Q: What does r2SCAN+U give for TiRu2O6 (P42/mnm)?
A: The shear modulus is 104 GPa and the tensile modulus is 275 GPa.